Simulation summary

Within r2SCAN+rVV10, orthorhombic scandium cobalt arsenide (Sc2CoAs) (Amm2) is found to have a DOS near E_F (about ±0.4 eV) of 0.679 states/eV per atom.
tetragonal lutetium copper silicide (LuCu2Si2) (I4/mmm) was studied in HSE06, where its calculated bandgap energy equals 0.0 eV. As measured, it has a band gap of 0 eV (a metal, no gap).